First-principles data

CH$_3$CH$_2$I* → CH$_2$CH$_2$I* + H* on Ru(0001) precovered with 2.0 CH$_2$CHCHCH$_2$/nm², supercell area of 1.02 nm² | r²SCAN+rVV10//rev-vdW-DF2 (remark: the same calculation in rev-vdW-DF2 missed its lab check on clean surfaces' barriers; any barrier to entering the layer is left out; the saddle is mainly another motion than the bond's breaking; further bonds break past the saddle; the top lies below the separated reactants or products) | transition-state level on the energy profile, with the gas-phase reactant as zero -1.23 eV
CH$_3$N(CH$_3$)CHCH$_2$ on Al-terminated NiAl(100) | rev-vdW-DF2 (remark: this method missed its lab check on binding energies) | ΔG$_{ads}$ (harmonic approximation, 200 °C, 10 Pa) -0.94 eV | ΔG$_{ads}$ (harmonic approximation, 300 °C, 10 Pa) -0.63 eV | ΔG$_{ads}$ (harmonic approximation, 400 °C, 10 Pa) -0.33 eV
the aqueous oxidation of the Si-Si bond of SiH3-SiH3 (a cluster model of silicon) by HO2⁻, no further explicit waters, etchant at 1 mol/L, multistep oxidation | ωB97M-V/SMD//B3LYP-D4 (remark: this method missed its lab check; with so few waters the barrier may be far off) | Gibbs free energy barrier at 25 °C (largest rise from the reactants or any preceding minimum) 30.2 kJ mol⁻¹ | log10 k (Eyring, per bond, k in s⁻¹, 25 °C, 1 M etchant) 7.5 | log_10 of the per-bond second-order Eyring rate constant (M⁻¹ s⁻¹) at 25 °C in the dilute limit 7.5
wurtzite InN (P6$_3$mc), C$_\text{N}$ center, charge state 0, 1 unpaired electron, defect density 1e20 cm⁻³, isotropic average | HSE06 (partly with r²SCAN force constants) + T-matrix and Boltzmann transport (remark: the same calculation in r2SCAN missed its lab check; leaves out scattering by the defect's spin or reorientation; rough, as its electronic state depends on the k-points) | lattice thermal conductivity κ$_L$ at room temperature for a boundary mean free path of 20 nm 10.5 W/m-K | lattice thermal conductivity κ$_L$ at room temperature for a boundary mean free path of 100 nm 22.2 W/m-K | lattice thermal conductivity κ$_L$ at room temperature for a boundary mean free path of 1000 nm 35.5 W/m-K
monoclinic HfO2 (P21/c), Al on Hf's site next to Sr on Hf's site, in its lowest form at each charge | DFT-HSE06 (remark: not checked against measurements) | lowest principal value of the elastic dipole tensor for q = -3, E$_F$ = E$_{VBM}$ (positive = expansive) 2.2 eV | middle of the three eigenvalues of the elastic dipole P, charge state q = -3, Fermi level pinned at the VBM, P > 0 for expansion 8.4 eV | elastic dipole tensor, max. principal value (q = -3, E$_F$ at VBM, > 0 for expansion) 27.7 eV
reaction Al(C2H5)2(Cp)* → Al(C2H5)2* + (Cp)* on Al-terminated D023-ZrAl3(110) | harmonic transition-state theory on r²SCAN+rVV10//rev-vdW-DF2 (remark: the same calculation in rev-vdW-DF2 missed its lab check on barriers; a reactant or product has no intact minimum) | log10 of the rate constant of the forward reaction in s⁻¹ at 200 °C 6.9 | log10 of the rate constant of the forward reaction in s⁻¹ at 300 °C 8.0 | log10 of the rate constant of the forward reaction in s⁻¹ at 400 °C 8.8 | log10 of the reactive sticking probability at 300 °C 0.0
P interface diffusion at the Ru(0001) ∥ TiN(111) CSL interface (N termination), 16:13 lattice match, 13.9° rotation, strains of 0.3% and 0.3% in TiN | DFT-PBEsol (remark: the same calculation in r2SCAN missed its lab check; an idealized interface) | migration barrier of the P_Ru–V_Ru complex in the [2$\bar{1}$$\bar{1}$0] direction 1.44 eV | migration barrier of the P_Ru–V_Ru complex in the [01$\bar{1}$0] direction 1.44 eV | energy barrier for P interstitial or interstitialcy migration along [2$\bar{1}$$\bar{1}$0] 2.04 eV | energy barrier for P interstitial or interstitialcy migration along [01$\bar{1}$0] 2.04 eV
amorphous GeSe, reaction Ge-Se + H2 → Ge-H + H-Se of one molecule with one Ge-Se bond, lowest found in a search over such bonds | rev-vdW-DF2 on r²SCAN+rVV10 geometries (remark: the same calculation in r2SCAN+rVV10 missed its lab check on reaction energies; a learned potential made the glass) | energy of reaction from the separated gas molecule and glass, negative when energetically favored 0.22 eV